{"compound": "CsHgInCl6", "space_group": "#149", "method": "r2SCAN+D3(BJ)+SOC", "remark": "doubtful", "hole mass (harmonic mean over directions) [m_e]": 4.757}
{"compound": "thortveitite (Sc2Si2O7)", "space_group": "C2/m", "system": "Pd substituting for Sc, 25% Pd", "method": "hybrid DFT (HSE06)", "lattice constant a [Å]": 6.528, "lattice constant b [Å]": 8.468, "lattice constant c [Å]": 4.693, "mean distance from the doped site to its 6 nearest neighbours [Å]": 2.126, "change in volume per atom [%]": -0.239}
{"compound": "Sc4GeN3", "space_group": "#194", "system": "lead replacing germanium, 1-in-6 replacement", "method": "r2SCAN+SOC", "density of states within about 0.4 eV of the Fermi level [states/eV per atom]": 0.189}
{"compound": "LaVNiP2", "space_group": "#119", "system": "(100)-oriented surface, 7.6-Å-thick slab", "method": "hybrid DFT (HSE06)", "remark": "doubtful: it includes the strain energy of another functional's geometry", "surface energy [J/m2]": 1.1}